With RPBE+D3, we obtain for InAl3Sb4 in Pmm2 (remark: doubtful: it includes the strain energy of another functional's geometry) a formation energy of -0.2 eV/atom.
With SevenNet-l3i5 (machine-learned potential), we obtain for orthorhombic ordered Ta$_{0.5}$Nb$_{0.5}$P in Imm2 (biaxially strained by +0.8% in the (001) plane) a lowest optical phonon at the zone centre (negative if imaginary) of 127.9 cm⁻¹.